First-principles data

PET-OMat-S (machine-learned potential) gives Sc2TeS (R3m) (+1% biaxial strain in the (11-20) plane) a lowest optical phonon at the zone centre (negative if imaginary) of 133.2 cm⁻¹.

DFT (LDA) gives Pt$_6$MgSi (P4/mmm, No. 123) a volume of 14 Å³ per atom.